RPBE+D3 gives β-trilithium nitride a computed lowest direct bandgap of 2.246 eV.
GW (G0W0 from LDA) predicts that cubic tripotassium antimonide (at p = 1 GPa) has a computed energy gap of 2.11 eV. Measurements on K3Sb (cubic, Fm-3m) find a band gap of 1.4 eV (p-type).